Within r²SCAN+rVV10, CuIn3Sb2Te2 (space group P-4m2) is found to have a hull distance of 13 meV atom⁻¹, an energy of cohesion of 3.09 eV/atom, a ρ_calc of 5.84 g/cm³ and a ΔEf with SOC of -0.255 eV/atom.

Mobile holes (h⁺) in Tl4GeS4 (space group Cc) was studied in HSE06 with spin–orbit coupling, where its thermoelectric power (TEP) at 300 K with doping of 1e+18 per cubic centimetre equals 672 uV/K, its thermoelectric power (TEP) at 300 K with doping of 1e+19 per cubic centimetre equals 474 uV/K, its thermoelectric power (TEP) at 300 K with doping of 1e+20 per cubic centimetre equals 275 uV/K and its thermoelectric power (TEP) at 300 K with doping of 1e+21 per cubic centimetre equals 75 uV/K.

Within PBEsol with spin–orbit coupling, BaPtGe (space group P2_13) is found to have a maximum phonon energy of 30 meV.

Within r²SCAN with spin–orbit coupling, SrSnSe2 (space group Cm) (remark: The undoped crystal's own electrons and holes change the coefficient by 10 μV/K or more up to 10¹⁸ per cm³ at 600 K and up to 10¹⁹ at 900 K, and the second set's often at heavier doping and lower temperature too. Those values hang on the gap, and on giving electrons and holes the same relaxation time. r2SCAN usually makes a gap too narrow. HSE06 gives these bands a gap of 0.62 eV) is found to have a S (undoped, highest-σ direction, 300 K) of -136 uV/K, a S (undoped, highest-σ direction, 600 K) of -74 uV/K, a S (undoped, highest-σ direction, 900 K) of -52 uV/K, an intrinsic S at T = 300 K along the principal axis with the second-largest σ of 118 uV/K, an intrinsic S at T = 600 K along the principal axis with the second-largest σ of -3 uV/K and an intrinsic S at T = 900 K along the principal axis with the second-largest σ of -30 uV/K.

Within r²SCAN, Cu3Au-type Pt3In (600 K) is found to have a 50% thermal conductivity accumulation frequency of 54 cm-1 and a 90% thermal conductivity accumulation frequency of 120 cm-1.

Within r²SCAN, RuBi4I2 (space group I4/m) is found to have an RMS displacement per Cartesian direction of Ru atoms at 0 K of 3.5 pm, an RMS displacement per Cartesian direction of Ru atoms at 300 K of 11.6 pm, an RMS displacement per Cartesian direction of I atoms at 0 K of 5.3 pm, an RMS displacement per Cartesian direction of I atoms at 300 K of 18.8 pm, an RMS displacement per Cartesian direction of Bi atoms at 0 K of 3.8 pm and an RMS displacement per Cartesian direction of Bi atoms at 300 K of 14.2 pm.

Ba4GeP4 (space group P-43n) was studied in r²SCAN+rVV10 and r²SCAN, where its average LO phonon energy equals 28 meV.

Within r²SCAN+rVV10, AgCdGaTe3 (space group Cm) is found to have a calculated Eg^dir (with SOC) of 0.20 eV.

Mobile holes (h⁺) in AgBSe2 (space group C2/c) was studied in r²SCAN with spin–orbit coupling, where its thermoelectric power (TEP) at 600 K with doping of 1e+18 per cubic centimetre equals 625 uV/K, its thermoelectric power (TEP) at 600 K with doping of 1e+19 per cubic centimetre equals 427 uV/K, its thermoelectric power (TEP) at 600 K with doping of 1e+20 per cubic centimetre equals 235 uV/K and its thermoelectric power (TEP) at 600 K with doping of 1e+21 per cubic centimetre equals 69 uV/K.

Ba3MgTaNbO9 (space group P3m1) was studied in r²SCAN, where its average LO phonon energy equals 70 meV.

Within r²SCAN+rVV10, Cu2CdGeTe3Se (space group Cm) is found to have a hull distance of 25 meV atom⁻¹, an energy of cohesion of 3.22 eV/atom, a ρ_calc of 6.00 g/cm³ and a ΔEf with SOC of -0.236 eV/atom.

Electrons in Ba2TiSe3S (space group Immm) was studied in r²SCAN with spin–orbit coupling (remark: The undoped crystal's own electrons and holes change the coefficient by 10 μV/K or more up to 10¹⁹ per cm³ at 300 K, up to 10²⁰ at 600 K and up to 10²⁰ at 900 K, and the second set's often at heavier doping and lower temperature too. Those values hang on the gap, and on giving electrons and holes the same relaxation time. r2SCAN usually makes a gap too narrow. HSE06 gives these bands a gap of 0.36 eV), where its thermoelectric power (TEP) at 300 K with doping of 1e+18 per cubic centimetre equals -54 uV/K, its thermoelectric power (TEP) at 300 K with doping of 1e+19 per cubic centimetre equals -76 uV/K and its thermoelectric power (TEP) at 300 K with doping of 1e+20 per cubic centimetre equals -49 uV/K.